Q: What does LAK give for BaCaLa2Cu (P4/mmm)?
A: The density of states within about 0.2 eV of the Fermi level is 1.342 states/eV per atom.

Task: estimate the LDA result for 1T-vanadium diselenide (P-3m1) ([0001] axis strained uniaxially by -1%).
Answer: density of states within about 0.2 eV of the Fermi level 0.752 states/eV per atom, mean Fermi velocity 3.221 10⁵ m/s and largest spin moment on one atom 0.000 μB

Task: estimate the r²SCAN+SOC result for Nb2Cu3 (Immm) (lattice fixed to that of Nb2Pd3).
Answer: density of states within about 0.2 eV of the Fermi level 0.770 states/eV per atom

Task: estimate the revTPSS result for HfPdNi2Ge2 (P4mm) (biaxially strained by +3% in the (001) plane).
Answer: density of states within about 0.2 eV of the Fermi level 0.919 states/eV per atom

Q: What does HSE06 give for Hf2Ta2CN3 (Pmmm)?
A: The density of states within about 0.2 eV of the Fermi level is 0.282 states/eV per atom.

Q: What does GGA-PBEsol give for Sr2NbO4 (I4/mmm) (+2% uniaxial strain along [110], other dimensions held)?
A: The density of states within about 0.2 eV of the Fermi level is 0.413 states/eV per atom, the energy relative to the unstrained cell is 3.614 meV/atom and the uniaxial stress, positive in tension is 3.910 GPa.

Task: estimate the GGA-PBEsol result for TiAs2 (P6422) (remark: doubtful).
Answer: density of states within about 0.2 eV of the Fermi level 0.513 states/eV per atom

Q: What does LDA give for ZnAlB4 (P6/mmm)?
A: The density of states within about 0.2 eV of the Fermi level is 0.136 states/eV per atom.

Q: What does WC give for CrSi2 (P4/mmm) (remark: not the ground state)?
A: The density of states within about 0.2 eV of the Fermi level is 0.526 states/eV per atom, the mean Fermi velocity is 3.505 10⁵ m/s, the spin polarisation near the Fermi level is -23.95 % and the largest spin moment on one atom is 1.522 μB.

Q: What does HSE06 give for BaIrNiCu (R3m)?
A: The density of states within about 0.2 eV of the Fermi level is 0.268 states/eV per atom, the mean Fermi velocity is 5.554 10⁵ m/s, the shear modulus (Hill average) is 31.18 GPa, the Young's modulus (Hill average) is 83.29 GPa, the elastic constant C11 is 212.9 GPa and the elastic constant C12 is 79.35 GPa.

Task: estimate the optB88-vdW result for V3TiRh2 (P4mm).
Answer: density of states within about 0.2 eV of the Fermi level 1.230 states/eV per atom

Q: What does vdW-DF-cx give for Pt3TeS2Se3 (Cm) ([010] axis strained uniaxially by -1%)?
A: The density of states within about 0.2 eV of the Fermi level is 0.141 states/eV per atom.

Task: estimate the HSE06 result for Sc3InO (Pm-3m).
Answer: density of states within about 0.2 eV of the Fermi level 0.497 states/eV per atom

Q: What does optPBE-vdW give for ScZrRuCo (P4mm)?
A: The density of states within about 0.2 eV of the Fermi level is 0.434 states/eV per atom, the mean Fermi velocity is 3.343 10⁵ m/s, the shear modulus (Hill average) is 65.74 GPa, the Young's modulus (Hill average) is 171.5 GPa, the elastic constant C11 is 273.0 GPa and the elastic constant C12 is 91.94 GPa.

Q: What does r²SCAN give for BaNiBr6 (R-3m)?
A: The density of states within about 0.2 eV of the Fermi level is 0.291 states/eV per atom.

Q: What does GGA-PBEsol give for ScNbCo4 (F-43m) ((110) in-plane biaxial strain of +2%, no out-of-plane cell relaxation)?
A: The density of states within about 0.2 eV of the Fermi level is 1.344 states/eV per atom, the energy relative to the unstrained cell is 15.20 meV/atom and the mean in-plane stress, positive in tension is 9.173 GPa.

Q: What does HSE06 give for Ta4Cr (R-3m)?
A: The density of states within about 0.2 eV of the Fermi level is 0.804 states/eV per atom.

Q: What does LDA give for HfRuNiAl (F-43m)?
A: The density of states within about 0.2 eV of the Fermi level is 0.617 states/eV per atom and the mean Fermi velocity is 4.221 10⁵ m/s.

Task: estimate the vdW-DF3-opt1 result for La2CdO2 (I4/mmm).
Answer: density of states within about 0.2 eV of the Fermi level 0.606 states/eV per atom

Q: What does r²SCAN+SOC give for V3In (Pm-3n) (at 6 gigapascals)?
A: The density of states within about 0.2 eV of the Fermi level is 1.751 states/eV per atom.

Q: What does r²SCAN give for alpha-Sn (Fd-3m) (+1% biaxial strain in the (110) plane, other dimensions held)?
A: The density of states within about 0.2 eV of the Fermi level is 0.038 states/eV per atom, the energy relative to the unstrained cell is 2.281 meV/atom and the mean in-plane stress, positive in tension is 0.986 GPa.

Q: What does LDA (VWN) give for In3Te4 (R-3m)?
A: The density of states within about 0.2 eV of the Fermi level is 0.280 states/eV per atom.

Q: What does LDA (VWN) give for Zr2TiN (Immm)?
A: The density of states within about 0.2 eV of the Fermi level is 0.817 states/eV per atom and the mean Fermi velocity is 2.807 10⁵ m/s.

Task: estimate the GGA-PBEsol result for CaScTaPt2 (I-4m2).
Answer: density of states within about 0.2 eV of the Fermi level 0.554 states/eV per atom, shear modulus (Hill average) 40.39 GPa, Young's modulus (Hill average) 109.3 GPa, elastic constant C11 195.7 GPa, elastic constant C12 78.24 GPa and elastic constant C13 100.8 GPa